intermediate of the gas-phase ligand exchange Ru(CH2CHCH2)2(cod) + Al(CH3)3 → Ru(CH2CHCH2)(CH3)(cod) + Al(CH2CHCH2)(CH3)2, singlet, with both the old and the new bonds; cod: 1,5-cyclooctadiene
functional: PBE0-D3(BJ)//ωB97X-D3(BJ)
remark: not checked against measurements
H − H(separated reactants) at 298 K: 47.0 kJ/mol